Computed values

orthorhombic Cs<sub>4</sub>BaCaCl<sub>4</sub>IBr<sub>3</sub> [Amm2]
functional: PBEsol
remark: doubtful: the cell and its end members may not have kept one structure
mixing energy relative to Cs<sub>4</sub>Ca<sub>2</sub>Cl<sub>4</sub>IBr<sub>3</sub> and Cs<sub>4</sub>Ba<sub>2</sub>Cl<sub>4</sub>IBr<sub>3</sub> in the Amm2 structure: -3.065 meV atom⁻¹